DFT results

r²SCAN+SOC predicts that Zn2SnCdTe4 (C2/m) (+2% equibiaxial strain in (010)) has a mean density of states in a window of roughly ±0.2 eV centred on EF of 0.151 states/eV per atom.